Crystal & Space group & Case & Functional & Remark & Surface formation energy [J/m^2] \\
\hline
Cd1 O3 Zn2 & #119 & (100) face, 6.6-Å-thick slab & r²SCAN+D4 & - & 1.16 \\
Sr2LaRh & R3m & (11-20) surface, 10.4 Å film & LDA & doubtful: it includes the strain energy of another functional's geometry & 0.60 \\
Au2 Ti1 Zn2 & #63 & (001) face, 8.6-Å-thick slab & GGA-PBEsol & - & 1.42 \\
MgCdS2 & Pna21 & (010) surface, 12.2 Å film & GGA-PBEsol & - & 0.49 \\
Au2 Cu2 Pd1 Zn2 & #12 & (001) face, 6.3-Å-thick slab & optB88-vdW & doubtful: it includes the strain energy of another functional's geometry & 1.60 \\
Ag2 Cu1 Sb1 Se4 & #121 & (100) face, 14.3-Å-thick slab & MACE-MPA-0 (machine-learned potential) & - & 0.37 \\
BaSr4Ca8 & C2/m & (110) surface, 15.5 Å film & MACE-MPA-0 (machine-learned potential) & - & 0.41 \\
Fe1 Ta1 Ti2 & #123 & (110) face, 12.6-Å-thick slab & BEEF-vdW & doubtful: it includes the strain energy of another functional's geometry & 2.25 \\